We ran optB88-vdW on an ultrathin sheet of Sn₂PtSe₆ (No. 162) (2 layers thick) and found that its ionization potential is 5.97 eV.

We ran PBEsol+D3+SOC on an ultrathin sheet of ordered In₀.₅Ga₀.₅S₀.₇₅Se₀.₂₅ (No. 8) (2 layers thick) (remark: doubtful) and found that its ionization potential is 6.01 eV.

We ran LDA on an ultrathin sheet of ordered In₀.₅Ga₀.₅S (No. 8) (2 layers thick) (remark: doubtful) and found that its ionization potential is 5.52 eV.

When the (111) facet of vacancy-ordered double perovskite Cs₂TeBr₆ (film 6.3 angstroms in thickness) is calculated with r²SCAN, the ionization potential is 6.15 eV.

When the (010) surface of BeZnTe2 (Pna21) (16.5 Å film) is calculated with HSE06, the ionization potential is 5.70 eV.

When an ultrathin sheet of InGa₂TeSe₂ (No. 8) (2 layers thick) is calculated with rev-vdW-DF2 (remark: doubtful), the ionization potential is 5.24 eV.

When the (010) facet of Sr₅SnSe₆ (No. 12) (film 19.6 angstroms in thickness) is calculated with PBEsol, the ionization potential is 3.57 eV.

When Rh substituting for Pt (site 3 of 3) in a sheet of VPt3S2Se6 (16.7% Rh) is calculated with WC, the ionization potential is 5.25 eV.

We ran r²SCAN+rVV10 on the (11-20) surface of SrRuFeO6 (P312) (10.1 Å film) and found that its ionization potential is 5.97 eV.

We ran HSE06 on an ultrathin sheet of ordered GeS₀.₅Te₀.₅ (remark: doubtful) and found that its ionization potential is 4.40 eV.

We ran HSE06+D3 on an ultrathin sheet of LaFI₂ (No. 194) (2 layers thick) and found that its ionization potential is 7.16 eV.

We ran optB88-vdW on the (110) surface of Ca2W2N5 (C2/m) (14.0 Å film) and found that its ionization potential is 2.23 eV.